Computed values

formula & symmetry & system & functional & remark & result \\
\hline
zinc-blende SiGe & - & Sbᵢ diffusion, an ordered alloy, path: the lowest for long-range travel within one plane, charge -1 & DFT (PBEsol) & not checked against measurements & migration energy barrier 0.74 eV \\
low-density a-InGaZnO₄ (ρ = 4.75 g/cm³) & - & In atom (neighbours O at 2.08, 2.09, 2.12 and 2.50 Å; H at 1.92 Å; nearest metal Ga at 3.21 Å; 1.92 Å from the defect) at an O vacancy holding one H (charge +1; as H on metal; the missing O was bonded to 3 In; nearest metals In at 2.2 Å, In at 2.2 Å, In at 3.0 Å, Zn at 3.2 Å and In at 3.7 Å) & LAK on r2SCAN geometries & such values missed their lab check, which had only other elements; a learned potential made the glass & ¹¹⁵In nuclear quadrupole coupling constant (C_Q) -184 MHz; quadrupolar asymmetry 0.77 \\
intermediate of the gas-phase reaction HN(CH3)2 + Si(OH)3(Si(OH)3) → SiH(OH)3 + Si(OH)3(N(CH3)2) & - & singlet, whose only reacting bonds are the old H-N and the new Si-N; second reactant: a molecular model of an oxygen vacancy, which is an Si-Si bond; surface modeled: silica & PBE0-D3(BJ)//ωB97X-D3(BJ) & not checked against measurements & ΔH(298 K) relative to separated reactants 21.9 kJ/mol \\
unsupported ultrathin film of alpha-phase Ga₂O₃ (corundum, R3̄c) consisting of 4 cation layers parallel to (112̄0) & - & pristine surface, indexed using lattice parameters 5.0, 5.0 and 13.4 Å & one-shot HSE06 on r2SCAN+rVV10 orbitals and geometries & not checked against measurements; it may have no barrier to the lower form; only metastable; the k-mesh can miss a band edge & IP (surface with the higher vacuum level) 8.28 eV; ionization energy (IE) on the side with the lower vacuum energy 8.00 eV; higher-vacuum-level-side electron affinity 5.02 eV; electron affinity χ at the face with the lower vacuum level 4.73 eV; computed band gap Eg (counting any surface states) 3.26 eV \\
the reaction CH3CHCH2* → CH3CCH2* + H* on Si-terminated tetragonal WSi2(112) & - & - & optB88-vdW//rev-vdW-DF2 & the same calculation in rev-vdW-DF2 missed its lab check & reaction barrier measured from the adsorbed reactant 1.31 eV; apparent activation energy relative to the gas-phase reactant -0.01 eV \\
In-Ga-Zn oxide (amorphous, 1:3:2 metal atomic ratio) & - & In atom (with a share of the trapped electrons; neighbours O at 2.10, 2.13, 2.21 and 2.39 Å; nearest metal In at 2.90 Å; 1.77 Å from the defect) at an O vacancy holding one H (charge -1; as H on metal; the missing O was bonded to 2 In and 1 Ga; nearest metals In at 1.4 Å, In at 1.8 Å, Ga at 2.3 Å, Zn at 3.4 Å and Zn at 3.4 Å) & r2SCAN meta-GGA & not checked against measurements; a learned potential made the glass; metals trap two of the electrons, and in HSE06 such forms are almost never as stable as charge +1; without the cell's charged background, about 0.2 eV higher per unit of positive charge; with the core hole its sign may differ & initial-state In 1s core-level binding energy shift relative to the In average in the defect-free film 0.23 eV; In 1s binding energy shift without final-state effects, relative to the same atom in the absence of the defect 0.42 eV \\
a free-standing (111) film of 5 cation layers cut from monoclinic (P21/c) Hf0.5Zr0.5O2 & - & Hf and Zr in alternate planes, at +1.5% biaxial strain, bare & r2SCAN+rVV10 & this method missed its lab check & expansion (+) or contraction (−) of the 1–2 cation layer spacing relative to bulk (numbering starts at the outermost layer, both faces averaged) -0.4 %; expansion (+) or contraction (−) of the 2–3 cation layer spacing relative to bulk (numbering starts at the outermost layer, both faces averaged) 0.1 % \\
B2 PdAl & Pm3̄m, #221 & - & r2SCAN + Boltzmann transport with electron-phonon scattering & this method missed its lab check & ρph(295 K) 7.24 μΩ-cm; electron mean free path λ at 295 K, from the ρλ product and the phonon-limited resistivity 11.2 nm \\
bare cubic TaN(100), distorted & - & O atom (bonded to C, and to Ta of the surface; accepting an H bond from O) of intact adsorbed acetylacetone (enol), coverage 0.65 per nm² & r2SCAN on r2SCAN+rVV10 geometries & the thin slab distorts; the surface is metastable, as it has a lower form; at best metastable, as a reacted form is lower & Bader charge on O in the ground state -1.24 e; O Bader charge (core-hole state, incl. hole charge) -0.75 e; Bader electrons gained by the adsorbate upon core-hole creation (overestimates the charge transfer) 0.50 \\
Os (osmium) & P6₃/mmc, #194 & free-standing [0001] NW (diameter 0.73 nm), 13 atoms in one repeat length & r2SCAN meta-GGA & not checked against measurements; magnetic here, unlike the bulk, perhaps spuriously & per-atom excess energy E_exc vs. bulk (0 K) 2.013 eV per atom; excess energy normalized by the nominal surface area at 0 K 4.21 J/m^2 \\
otherwise hydrogen-covered silicon (110) face & - & band of the scissor of SiH2 bonded to Cl and Ge (one mode per cell) at the reacting site before the step SiH2Cl* → SiH* + HCl(g) (at two bonded surface atoms (Ge-SiH2Cl and Ge-H)), cell area 1.3 nm² & DFT (PBEsol) & not checked against measurements & IIR per cell (E ⊥ surface) 2.6 km/mol \\
the reaction COOH* → CO* + OH* on Al-terminated θ-CuAl2(001) & - & - & harmonic transition-state theory on rev-vdW-DF2 & this method missed its lab check on barriers & log₁₀ of the forward rate constant kf (s⁻¹) at 200 °C 8.3; log₁₀ of the forward rate constant kf (s⁻¹) at 300 °C 9.0; log₁₀ of the forward rate constant kf (s⁻¹) at 400 °C 9.5; log10(k_rev/s⁻¹) at 300 °C, per site at unit coverages 2.7 \\